Calculated properties

We ran DFT (PBE) on HgIn2Te4 in I-42m and found that its formation energy is -0.2 eV atom⁻¹.

When Li2S3 in Cmcm is calculated with r2SCAN+rVV10, the formation energy is -0.8 eV atom⁻¹.